Formula; System; Theory; Remark; Separation between the sodium atom and each of its 4 nearest phosphorus atoms [Å]; k_stretch(Na–P) for the 4 nearest P atoms [eV/Å²]
indium phosphide InP; Na replacing In, in the q = -2 charge state; HSE06; its small supercell probably lowers the symmetry; 2.63; 3.4